Simulation summary

According to DFT (PBE), GeSiC2 (P6_3mc) has a harmonic mean of the directional hole effective masses of 0.537 m_e. At the vdW-DF2 level, Lu2GaScO6 (lutetium gallium scandium oxide) (P-6m2) (+4.5% uniaxial strain along [1-100], other dimensions held) shows a harmonic mean of the directional hole effective masses of 1.357 m_e.